First-principles data

rhombohedral Ca1 Ce3 K4 S8 [R-3m, No. 166] was studied in r2SCAN+rVV10, where its nearest neighbours (Ce–S) equals 2.81 Å, its nearest neighbours (Ca–S) equals 2.86 Å and its nearest neighbours (K–S) equals 3.17 Å.
Within r2SCAN, La2O2Te [P63/mmc] is found to have an energy above hull of 115 meV/atom, a cohesive energy of 6.35 eV/atom, a density of 6.39 g/cm³ and a formation energy with spin-orbit coupling of -3.185 eV/atom.
Within r2SCAN+rVV10, orthorhombic Ag5 P1 Se4 Te2 [Amm2, No. 38] is found to have a calculated band gap with spin-orbit coupling of 0.00 eV.
Within r2SCAN+rVV10, RbAg3Br6 [P1] is found to have a field gradient Vzz (Rb) of -1.55 ×10²¹ V/m², a field gradient's asymmetry (Rb) of 0.38, a quadrupole coupling size (Rb) of 5.02 MHz and a highest NQR line (Rb) of 2.57 MHz.
monoclinic Ag1 Cr1 S4 Zr1 [P2_1/m, No. 11] was studied in r2SCAN, where its volume equals 20.2 Å³/atom.
Within r2SCAN+U, CdMn2SnO6 [R3] is found to have an electron mass (in the ab plane) of 1.7 m_e and an electron mass (along c) of 1.2 m_e.
orthorhombic Al10 Lu1 Os2 [Cmcm, No. 63] was studied in r2SCAN, where its nearest neighbours (Os–Al) equals 2.55 Å, its nearest neighbours (Al–Al) equals 2.62 Å and its nearest neighbours (Lu–Al) equals 3.10 Å.
Within r2SCAN+rVV10, tetragonal Bi4 Pd3 Rh1 Sr2 [P-4m2, No. 115] is found to have a states at the Fermi level per eV per atom of its element (Sr 4d) of 0.45, a states at the Fermi level per eV per atom of its element (Rh 4d) of 1.08, a states at the Fermi level per eV per atom of its element (Pd 4d) of 0.29, a states at the Fermi level per eV per atom of its element (Bi 6s) of 0.049 and a states at the Fermi level per eV per atom of its element (Bi 6p) of 0.55.
RuBiSb [P21/c] was studied in r2SCAN, where its mean Bader charge (Ru) equals -0.38 e, its mean Bader charge (Bi) equals 0.24 e and its mean Bader charge (Sb) equals 0.14 e.
Within r2SCAN+U+rVV10, triclinic Br13 Mo6 Na1 [P-1, No. 2] is found to have a mean Bader basin volume (Na) of 10.1 Å³, a mean Bader basin volume (Mo) of 13.8 Å³ and a mean Bader basin volume (Br) of 34.5 Å³.
Within r2SCAN shifted to the HSE06 gap, Mg3(SO4)2(OH)2 [P43212] is found to have a refractive index at long wavelengths of 1.56, an electronic permittivity of 2.44, a refractive index at 589 nm of 1.57, a birefringence at long wavelengths of 0.015, a birefringence at 589 nm of 0.015 and a Abbe number of 90.
Within r2SCAN, monoclinic Mn1 Rb2 S6 Sc2 [C2/m, No. 12] is found to have a volume of 24.7 Å³/atom.
orthorhombic Ga1 Si3 Sr2 [Fmmm, No. 69] was studied in r2SCAN, where its states at the Fermi level per eV per atom of its element (Sr 4d) equals 0.51, its states at the Fermi level per eV per atom of its element (Ga 4s) equals 0.10, its states at the Fermi level per eV per atom of its element (Ga 4p) equals 0.26 and its states at the Fermi level per eV per atom of its element (Si 3p) equals 0.23.
tetragonal Al1 In2 La9 [P4/mmm, No. 123] was studied in r2SCAN, where its quadrupole coupling size (Al) equals 0.941 MHz and its highest NQR line (Al) equals 0.282 MHz.
Within r2SCAN, tetragonal Co2 Pt3 Zn1 [P4/mmm, No. 123] is found to have a volume of 13.7 Å³/atom.
Within r2SCAN, monoclinic La1 Pt2 Sr1 [P2_1/m, No. 11] is found to have an energy of formation of -1.11 eV/atom.
rhombohedral In1 Sn1 Te2 [R-3m, No. 166] was studied in r2SCAN+rVV10, where its volume equals 30.6 Å³/atom.
Sc6CN2 [C2/m] was studied in r2SCAN, where its permittivity at 633 nm (ε1) equals 1.9 and its permittivity at 633 nm (ε2) equals 8.5.
Within r2SCAN, tetragonal Mg1 O1 Sc1 Y2 [P4/mmm, No. 123] is found to have a permittivity at 633 nm (ε1) of 0.64 and a permittivity at 633 nm (ε2) of 19.
Hf2V3Ir [R-3m] was studied in r2SCAN, where its width of hyperbolic range equals 0.00 eV and its mean interband ε2 from 800 to 2500 nm equals 51.
Within r2SCAN+U, orthorhombic As1 Ca1 Fe1 O5 [P2_12_12_1, No. 19] is found to have an energy of formation of -2.11 eV/atom.
monoclinic Po4 Th1 Tl4 [C2/m, No. 12] was studied in r2SCAN+rVV10, where its electrons per atom (filled shells, Th 6d) equals 2.3, its band centre from the valence band top (filled shells, Th 6d) equals -2.31 eV, its electrons per atom (filled shells, Th 5f) equals 0.6, its band centre from the valence band top (filled shells, Th 5f) equals -0.91 eV, its electrons per atom (filled shells, Tl 6s) equals 1.8 and its band centre from the valence band top (filled shells, Tl 6s) equals -5.18 eV.
Within r2SCAN+U, triclinic Mn1 O6 V2 Zr1 [P1, No. 1] is found to have an elastic constant (C24) of -5.0 GPa, an elastic constant (C25) of 2.7 GPa, an elastic constant (C26) of -2.9 GPa, an elastic constant (C34) of -6.3 GPa, an elastic constant (C35) of 0.6 GPa and an elastic constant (C36) of -1.5 GPa.
Within r2SCAN+U, NiPdPuO6 [P-31c] is found to have an energy of formation of -1.52 eV/atom.